DFT results

| crystal | symmetry | system | functional | remark | result |
|---|---|---|---|---|---|
| Bi$_2$Te$_3$ | R3m | - | r²SCAN + SOC | The undoped crystal's own electrons and holes change the coefficient by 10 μV/K or more up to 10¹⁸ per cm³ at 300 K, up to 10²⁰ at 600 K and up to 10²⁰ at 900 K, and the second set's often at heavier doping and lower temperature too. Those values, of which some even have their sign reversed, hang on the gap, and on giving electrons and holes the same relaxation time. r2SCAN usually makes a gap too narrow. HSE06 gives these bands a gap of 0.25 eV | undoped carriers of each sign (300 K) 3.7e+17 per cm³; undoped carriers of each sign (600 K) 8.6e+18 per cm³; undoped carriers of each sign (900 K) 3.2e+19 per cm³ |
| GaSiTe$_3$ | P-31m | hole-type charge carriers | r²SCAN + SOC | The undoped crystal's own electrons and holes change the coefficient by 10 μV/K or more up to 10¹⁸ per cm³ at 300 K, up to 10¹⁹ at 600 K and up to 10²⁰ at 900 K, and the second set's often at heavier doping and lower temperature too. Those values, of which some even have their sign reversed, hang on the gap, and on giving electrons and holes the same relaxation time. r2SCAN usually makes a gap too narrow. HSE06 gives these bands a gap of 0.42 eV | Seebeck coefficient at 300 K (doping 1e+18 per cm³) 241 μV/K; Seebeck coefficient at 300 K (doping 1e+19 per cm³) 195 μV/K; Seebeck coefficient at 300 K (doping 1e+20 per cm³) 94 μV/K; Seebeck coefficient at 300 K (doping 1e+21 per cm³) 71 μV/K |
| CaLaFeTaO$_6$ | Pc | - | HSE | - | electronic permittivity 4.33; refractive index 2.08; birefringence 0.025; reflectance below the gap 0.123; electronic polarisability 15.8 Å³ per formula unit |
| Sr$_5$Cr$_5$O$_{14}$ | R-3m | - | r²SCAN+U | - | energy of formation -2.68 eV/atom |
| GeSe$_2$ | Fdd2 | T = 300 K | r²SCAN+rVV10 | - | median speed (heat carriers along the best direction) 0.95 km/s; median lifetime (heat carriers along the best direction) 4.0 ps |
| Ni3Sn-type Ti$_3$In | - | T = 300 K | r²SCAN | metallic, and in good metals electrons carry most of the heat; the lattice part leaves out scattering by electrons, so may be too high | electronic thermal conductivity by Wiedemann Franz at 300 K 10 W/(m K); lattice thermal conductivity 9.1 W/(m K); isotopically pure lattice thermal conductivity 9.4 W/(m K); lattice thermal conductivity in 100 nm grains 6.5 W/(m K); lattice thermal diffusivity 4.2 mm²/s; isochoric heat capacity 2.16 MJ/(m³ K); heat capacity weighted anharmonic linewidth percent of frequency 0.67 |
| WSe$_2$ | P-6m2 | - | r²SCAN + SOC | The undoped crystal's own electrons and holes change the coefficient by 10 μV/K or more up to 10¹⁸ per cm³ at 900 K, and the second set's often at heavier doping and lower temperature too. Those values hang on the gap, and on giving electrons and holes the same relaxation time. r2SCAN usually makes a gap too narrow. HSE06 gives these bands a gap of 1.46 eV | undoped Seebeck coefficient (a, 600 K) -79 μV/K; undoped Seebeck coefficient (a, 900 K) -48 μV/K |
| CuAlBr$_4$ | P-42c | - | r²SCAN and r²SCAN+rVV10 | - | largest Pockels coefficient 1.70 pm/V; largest n3r 11.1 pm/V; largest n3r over the permittivity along the field 2.31 pm/V |